DFT results

Crystal	Space group	Method	Calculated band gap [eV]
Y3Ir7B2	R-3m	r2SCAN meta-GGA	0.0
La4AuZn3	P4/mmm, No. 123	r2SCAN meta-GGA	0.0